Simulation summary

Q: What does DFT (PBEsol) give for the band of the umbrella of CH3 bonded to N (mixed with the antisymmetric deformation of CH3 bonded to N; 2 modes per cell) at the reacting site after the step SiMe3(NMe2) → SiMe3* + NMe2* on bare α-quartz SiO2(0001), closed by siloxane bridges (1.4 nm² cell) (remark: such values missed their lab check in r2SCAN+rVV10; the product may have lower forms)?
A: The harmonic band position averaged over modes with intensities as weights is 1393 cm^-1.